Simulation summary

## Fe4NiAl2 (R-3m), at 2 GPa
DFT (PBEsol) results
density of states within about 0.2 eV of the Fermi level: 0.419 states/eV per atom
spin polarisation near the Fermi level: 25.15 %
largest spin moment on one atom: 2.141 μB